rVV10 predicts that Mo₄S₂Se₃Te₃ in P3m1 has a Voigt–Reuss–Hill shear modulus of 28.29 GPa, an E_VRH of 70.63 GPa, an elastic modulus C11 of 139.8 GPa, an elastic modulus C12 of 41.80 GPa, an elastic modulus C13 of 14.32 GPa and an elastic modulus C33 of 54.62 GPa.
SevenNet-l3i5 (machine-learned potential) gives CdPtH6 in R-3 a Voigt–Reuss–Hill shear modulus of 3.55 GPa, an E_VRH of 10.03 GPa, an elastic modulus C11 of 27.07 GPa, an elastic modulus C12 of 12.48 GPa, an elastic modulus C13 of 13.42 GPa and an elastic modulus C33 of 40.44 GPa.
DFT-PBEsol gives zinc-blende CdTe in F4̄3m a Voigt–Reuss–Hill shear modulus of 14.09 GPa, an E_VRH of 37.98 GPa, an energy difference ΔE with respect to the wurtzite phase of -1.92 meV atom⁻¹, a ν_VRH of 0.348, a longitudinal acoustic velocity (polycrystalline average) of 3.222 km/s and a transverse wave speed c_T in a polycrystalline solid of 1.555 km/s. Experiment gives CdTe (F-43m) a shear modulus of 14.2 GPa, a Young's modulus of 36.5 GPa, a Poisson's ratio of 0.4, a longitudinal speed of sound of 3.4 km/s (zincblende, 300 K) and a transverse speed of sound of 1.7 km/s (zincblende, 300 K).
DFT-r2SCAN gives Rb2TaNbO6 in P4/mmm a Voigt–Reuss–Hill shear modulus of 132.9 GPa, an E_VRH of 325.8 GPa, an elastic modulus C11 of 417.2 GPa, an elastic modulus C12 of 88.57 GPa and an elastic modulus C13 of 88.46 GPa.
PET-OMat-S (machine-learned potential) gives Cu in Fm-3m a Voigt–Reuss–Hill shear modulus of 48.88 GPa, an E_VRH of 131.8 GPa, a ν_VRH of 0.349, a longitudinal acoustic velocity (polycrystalline average) of 4.846 km/s, a transverse wave speed c_T in a polycrystalline solid of 2.336 km/s and a θ_D^el of 343.6 K. As measured, it has a shear modulus of 46 GPa (99.90% pure), a Young's modulus of 125 GPa (fcc), a Poisson's ratio of 0.33 (fcc, approximate), a longitudinal speed of sound of 5010 m/s (298 K, rolled), a transverse speed of sound of 2300 m/s (fcc) and a Debye temperature of 315 K (fcc, 298 K).
DFT-r2SCAN predicts that wurtzite MgS has a Voigt–Reuss–Hill shear modulus of 20.95 GPa, an E_VRH of 56.30 GPa, a ν_VRH of 0.344, a longitudinal acoustic velocity (polycrystalline average) of 6.526 km/s, a transverse wave speed c_T in a polycrystalline solid of 3.187 km/s and a θ_D^el of 376.5 K.
MACE-MPA-0 (machine-learned potential) predicts that InCo3BiS2 in R-3m has a Voigt–Reuss–Hill shear modulus of 52.14 GPa, an E_VRH of 130.2 GPa, an elastic modulus C11 of 139.8 GPa, an elastic modulus C12 of 42.68 GPa, an elastic modulus C13 of 58.11 GPa and an elastic modulus C33 of 195.1 GPa.
PET-OMat-S (machine-learned potential) predicts that NiCu5Al2 in R-3m has a Voigt–Reuss–Hill shear modulus of 32.91 GPa, an E_VRH of 91.62 GPa, an elastic modulus C11 of 248.1 GPa, an elastic modulus C12 of 106.9 GPa, an elastic modulus C13 of 70.33 GPa and an elastic modulus C33 of 281.8 GPa.
DFT (LDA) predicts that In2SeS in P-6m2 has a Voigt–Reuss–Hill shear modulus of 16.14 GPa, an E_VRH of 41.38 GPa, an elastic modulus C11 of 76.62 GPa, an elastic modulus C12 of 25.85 GPa and an elastic modulus C13 of 14.83 GPa.
SevenNet-l3i5 (machine-learned potential) gives GeSb₂O₆ in R3 (at the lattice parameters of SnSb₂O₆) a Voigt–Reuss–Hill shear modulus of 26.66 GPa, an E_VRH of 62.87 GPa, an elastic modulus C11 of 63.28 GPa, an elastic modulus C12 of 30.90 GPa, an elastic modulus C13 of -11.42 GPa and an elastic modulus C33 of 157.2 GPa.
GFN1-xTB (tight binding) gives Al₄NPAs₂ in R3m a Voigt–Reuss–Hill shear modulus of 27.78 GPa, an E_VRH of 73.86 GPa, an elastic modulus C11 of 117.3 GPa, an elastic modulus C12 of 56.33 GPa, an elastic modulus C13 of 42.91 GPa and an elastic modulus C33 of 130.8 GPa.
PBE+D3 gives InTe in C2/m (remark: doubtful: it relaxed to a cell whose proportions differ from the given one's by over 8%) a Voigt–Reuss–Hill shear modulus of 14.79 GPa, an E_VRH of 36.85 GPa and a ν_VRH of 0.246.
PET-OMAD-S (machine-learned potential) gives ordered Hg₀.₅Cd₀.₅Se in P3m1 a Voigt–Reuss–Hill shear modulus of 13.35 GPa, an E_VRH of 36.82 GPa, an elastic modulus C11 of 69.40 GPa, an elastic modulus C12 of 45.25 GPa, an elastic modulus C13 of 36.39 GPa and an elastic modulus C33 of 80.45 GPa.
MACE-MPA-0 (machine-learned potential) predicts that Y₂PN in P4/mmm has a Voigt–Reuss–Hill shear modulus of 73.14 GPa, an E_VRH of 179.4 GPa, an elastic modulus C11 of 200.2 GPa, an elastic modulus C12 of 73.19 GPa, an elastic modulus C13 of 50.78 GPa and an elastic modulus C33 of 235.3 GPa.
PET-MAD-S 1.6 (machine-learned potential) predicts that In₃NAsSb in P3m1 has a Voigt–Reuss–Hill shear modulus of 21.35 GPa, an E_VRH of 57.29 GPa, an elastic modulus C11 of 82.78 GPa, an elastic modulus C12 of 44.98 GPa, an elastic modulus C13 of 42.67 GPa and an elastic modulus C33 of 124.5 GPa.
GFN1-xTB (tight binding) gives Ge₃C in P6̄m2 a Voigt–Reuss–Hill shear modulus of 18.58 GPa, an E_VRH of 51.47 GPa, an elastic modulus C11 of 82.54 GPa, an elastic modulus C12 of 67.79 GPa, an elastic modulus C13 of 51.17 GPa and an elastic modulus C33 of 197.5 GPa.